Simulation summary

Within PBEsol, Si$_2$GeSn (space group P$\bar{4}$m2, #115) (ε$_{biax}$ = +2% in the (001) plane, all other strains zero) is found to have an elastic strain energy of 8.859 meV/atom and an average in-plane normal stress (+ tensile, − compressive) of 2.912 GPa. LiAlH4 (space group I41/a) (+2% uniaxial strain along [001], other dimensions held) was studied in LAK, where its theoretical band gap E$_g$ equals 4.9 eV. Within PBE, PdPtCo2O4 (space group C2/m) (+3% uniaxial strain along [001]) is found to have a theoretical band gap E$_g$ of 0.0 eV. Zn$_2$SSe (space group P3m1, #156) (biaxial ε$_∥$ = -2.4%, (0001) plane) was studied in PBEsol, where its theoretical band gap E$_g$ equals 1.3 eV. Mn2AlO4 (space group Imma) (+0.5% biaxial strain in the (001) plane) was studied in PBE, where its elastic strain energy equals 0.400 meV/atom and its average in-plane normal stress (+ tensile, − compressive) equals 1.255 GPa. GeSi$_4$ (space group R3m, #160) (+1.5% strain applied along the [11$\bar{2}$0] axis) was studied in PBE, where its average electron effective mass equals 0.27 m_0. Within optB86b-vdW, Si2CGe (space group R3m) is found to have a mean density of states in a window of roughly ±0.2 eV centred on E$_F$ of 0.229 states/eV per atom and a Fermi-surface average of v$_F$ of 7.399 10⁵ m/s. Experimentally, unstrained C (diamond, Fd-3m) has a highest zone-centre phonon of 1332 cm⁻¹ (single crystal, Raman). Within PET-OMat-S (machine-learned potential), C (space group Fd$\bar{3}$m, #227) (biaxial ε$_∥$ = -1%, (111) plane) (remark: without LO-TO splitting) is found to have a maximum zone-center phonon frequency (no LO-TO splitting) of 1279 cm^-1. Within PBE, W$_4$Ti (space group C2/m, #12) (-1.5% strain applied along the [010] axis) is found to have a volume per atom of 16 A^3/atom. Within r²SCAN, CSiO4 (space group P-3m1) (remark: doubtful) is found to have an average electron effective mass of 0.43 m_0. C11b Cr2Al (space group I4/mmm) (+2% uniaxial strain along [110]) was studied in CHGNet 0.3.0 (machine-learned potential) (remark: without LO-TO splitting), where its maximum zone-center phonon frequency (no LO-TO splitting) equals 321 cm^-1. Experiment gives GaN (zincblende, wurtzite) a density of 6.1 g/cm³ (300 K). GaN (space group P63/mmc) was studied in PBEsol, where its mass density equals 7.218 g/cm³, its average nearest-neighbor distance ⟨d$_{NN}$⟩ equals 2.128 Å, its a-axis lattice constant equals 2.970 Å, its lattice constant c equals 5.043 Å and its minimum nearest-neighbour distance for Ga equals 2.128 Å. Mg$_2$HgSeTe$_2$ (space group I$\bar{4}$m2, #119) was studied in HSE03, where its theoretical minimum vertical band gap equals 1.286 eV. Ni$_4$GeSi$_3$ (space group Pm, #6) (ε$_{biax}$ = +1.6% in the (001) plane, all other strains zero) was studied in MACE-MPA-0 (machine-learned potential), where its elastic strain energy equals 6.885 meV/atom and its average in-plane normal stress (+ tensile, − compressive) equals 5.300 GPa. VTaTi$_2$C$_4$ (space group C2/m, #12) (biaxial ε$_∥$ = -1.5%, (001) plane) was studied in PBE, where its mean density of states in a window of roughly ±0.2 eV centred on E$_F$ equals 0.352 states/eV per atom. Within PBEsol, an atomically thin sheet of InYTe$_2$Cl$_2$ (biaxial strain ε$_∥$ = +4.8%) is found to have a harmonic mean of the directional hole effective masses of 0.876 m_0. Ni$_2$CoIrSi$_4$ (space group Pm, #6) (biaxial ε$_∥$ = -1.5%, (001) plane) was studied in PBEsol, where its a-axis lattice constant equals 5.119 Å, its lattice constant b equals 3.215 Å, its lattice constant c equals 5.939 Å, its mass density equals 8.170 g/cm³, its average nearest-neighbor distance ⟨d$_{NN}$⟩ equals 2.284 Å and its min. Si–1NN distance equals 2.245 Å. Measurements on BaTiO3 (P4mm) find a band gap of 3.3 eV (n-type). Within HSE06, BaTiO3 (space group Amm2) is found to have a theoretical band gap E$_g$ of 3.9 eV. Within LDA, Pb$_2$BaSrS$_6$ (space group I$\bar{4}$2m, #121) is found to have a theoretical band gap E$_g$ of 0.0 eV. Within PBE, ZnCdS$_2$ (space group P$\bar{4}$m2, #115) (-4.5% strain applied along the [100] axis) is found to have a lowest zone-center optical phonon frequency (negative if imaginary) of 65.34 cm^-1. Within MACE-MPA-0+D3(BJ) (machine-learned potential), MgCd2ZnSe4 (space group P3m1) (remark: without LO-TO splitting) is found to have a maximum zone-center phonon frequency (no LO-TO splitting) of 300 cm^-1. IrAuAg2 (space group Pmm2) was studied in optB88-vdW (remark: doubtful), where its Fermi-surface average of v$_F$ equals 4.459 10⁵ m/s. Within SevenNet-l3i5+D3(BJ) (machine-learned potential), NbTaLi$_2$O$_6$ (space group R$\bar{3}$, #148) (+3% [11$\bar{2}$0]/[1$\bar{1}$00] shear strain) is found to have an elastic strain energy of 2.765 meV/atom and a shear stress of 2.741 GPa. Within HSEsol, VTa$_2$MoO$_8$ (space group Cm, #8) (biaxial ε$_∥$ = +0.5%, (001) plane) is found to have a total magnetic moment per atom of 0.2 μ_B/atom.